Computed values

- Sn8AuAg (#21): DFT-PBEsol formation energy -0.08 eV per atom
- Fe6InSi (R-3m): PET-OMat-S (machine-learned potential) formation energy -0.03 eV per atom